Computed values

hexagonal NbSi2 (P6222, No. 180) (Nb excess of 0.2 at.%) was studied in PBEsol + transition-state theory with r²SCAN vibrations (remark: the same calculation in r2SCAN missed its lab check on diffusion in compounds; a lower path may exist), where its Arrhenius activation energy at 300 °C of the net-transport (not tracer) diffusivity of Nb (in the basal plane) equals 2.11 eV, its log10 of the net-transport (not tracer) diffusivity of Nb in cm²/s at 100 °C (in the basal plane) equals -34.5, its log10 of the net-transport (not tracer) diffusivity of Nb in cm²/s at 300 °C (in the basal plane) equals -24.4 and its log10 of the net-transport (not tracer) diffusivity of Nb in cm²/s at 400 °C (in the basal plane) equals -21.6.